First-principles data

1. NbW2S3Te2Se (space group Cm): HSE06+D3(BJ) density of states within about 0.4 eV of the Fermi level 0.246 states/eV per atom